Simulation summary

With r2SCAN, we obtain for MoWSi$_3$C$_5$ in Cm a density of states within about 0.4 eV of the Fermi level of 0.321 states/eV per atom and an energy of mixing from W2Si3C5 and Mo2Si3C5 in the Imm2 structure of 0.355 meV/atom.
With PBEsol, we obtain for the (001) surface of CaAg3Ga3 in P21/m (8.9 Å film) a work function of 4.18 eV.
Calculations on Sc$_2$S (scandium sulfide) in P6$_3$mc with GAM yield a density of states within about 0.4 eV of the Fermi level of 0.981 states/eV per atom.
With MACE-MPA-0+D3(BJ) (machine-learned potential), we obtain for Sc$_2$Bi$_3$SbTe$_9$ in Cm a bulk modulus of 31 GPa.
Calculations on a nanosheet of Sb$_3$Se$_4$ in R$\bar{3}$m (1 monolayer) with HSE06+D3(BJ) yield a computed band gap of 0.00 eV.
With HISS, we obtain for a Pb atom occupying an In lattice site (11-fold site) in BaAu$_4$In$_6$ intermetallic in P$\bar{6}$m2 (substituted fraction x = 1/18) (remark: doubtful) a density of states within about 0.4 eV of the Fermi level of 0.337 states/eV per atom.
With PBEsol, we obtain for a neutral Ga-on-Ni antisite (site 3 of 5) in CrNi14Ga in P4/mmm (32-atom cell) a density of states within about 0.4 eV of the Fermi level of 1.456 states/eV per atom, a spin polarisation near the Fermi level of -15.91 %, a net spin moment of the cell of 7.741 μB and a largest spin moment on one atom of 0.782 μB.
Calculations on the (0001) surface of PtNi$_2$Sn$_4$ intermetallic in R$\bar{3}$m (8.9 Å thick) with HISS yield a density of states within about 0.2 eV of the Fermi level of 0.418 states/eV per atom.
With HSE06, we obtain for the (100) surface of CaFeNiSi$_2$ (calcium iron nickel silicide) in I$\bar{4}$m2 (11.6 Å thick) a magnetic moment of 0.48 μB/atom.
Calculations on a Nb atom occupying a Sc lattice site (12-fold site) in Sc$_3$Zn$_9$Al$_2$ intermetallic in C2/m (substituted fraction x = 1/6) with HSE06 yield a substitution energy of 1.68 eV.
With PBEsol, we obtain for Hg substituting for Al (site 3 of 8) in Ti2TaMoAl8 in Pmm2 (1 in 16) a density of states within about 0.4 eV of the Fermi level of 0.536 states/eV per atom.
With r2SCAN, we obtain for the (010) surface of Au6Ag2In in C2/m (6.3 Å film) a mean distance to the nearest neighbour of 2.861 Å, a distance between the film's outermost nuclei of 4.686 Å and a shortest distance between two atoms of 2.832 Å.